Simulation summary

LaMgAg2In2 (P-3m1, no. 164) by PET-MAD-S 1.6 (machine-learned potential) => isotropic shear modulus μ (Hill approximation) 18.57 GPa, polycrystalline Young's modulus (Hill) 50.84 GPa, second-order elastic constant C11 110.0 GPa, second-order elastic constant C12 54.45 GPa, second-order elastic constant C13 44.15 GPa, second-order elastic constant C33 84.26 GPa